Calculated properties

Calculations on TaZn (space group R-3m) with r2SCAN yield a ΔE$_{f}$ of -0.1 eV atom⁻¹.